Computed values

BaAu₆O₄ (Fm3̄m)
functional: r2SCAN, with a core hole
mean O 1s core-level binding energy from core-hole calculations: 530.32 eV
site-to-site spread in O 1s binding energy (max − min): 0.00 eV

Li₄Al₂₀O₃₁ (R3), element: O
functional: r2SCAN, with a core hole
mean O 1s core-level binding energy from core-hole calculations: 530.99 eV
site-to-site spread in O 1s binding energy (max − min): 0.75 eV

Ba8Fe7GaSi4O28 (P1)
functional: r2SCAN, with a core hole
mean O 1s core-level binding energy from core-hole calculations: 528.90 eV
site-to-site spread in O 1s binding energy (max − min): 2.01 eV

LiNb₁₃O₃₃ (C2/m)
functional: r2SCAN, with a core hole
mean O 1s core-level binding energy from core-hole calculations: 528.25 eV
site-to-site spread in O 1s binding energy (max − min): 1.53 eV

Ba₂Fe₂GeO₇ (P2₁), element: O
functional: r2SCAN, with a core hole
mean O 1s core-level binding energy from core-hole calculations: 528.79 eV
site-to-site spread in O 1s binding energy (max − min): 1.61 eV